Computed values

compound & space group & case & functional & result \\
\hline
tetragonal TiNi4P2 & P42/mnm, no. 136 & (001) face, 5.3 Å film & SOGGA & density of electronic states g(E) within roughly 0.2 eV on either side of the Fermi level 1.041 states/eV per atom \\
tetragonal CrGaAl2 & I4/mmm, no. 139 & - & optB88-vdW & density of electronic states g(E) within roughly 0.4 eV on either side of the Fermi level 0.381 states/eV per atom; largest local magnetic moment (spin contribution) 1.761 μ_B \\